Computed values

PET-MAD-S 1.6 (machine-learned potential) gives Zr2GaAl3 (space group R-3m) a C44 of 96.66 GPa, a Poisson's ratio ν_H in the Hill approximation of 0.170, a polycrystalline longitudinal sound velocity of 6.644 km s⁻¹, a polycrystalline shear wave velocity of 4.189 km s⁻¹ and a Debye temperature from elastic constants of 531.8 K.
DFT (PBEsol) predicts that intermetallic FeIr₂Rh (space group I4̄m2) (external pressure of 4 GPa) has a volume of 13 Å^3/atom.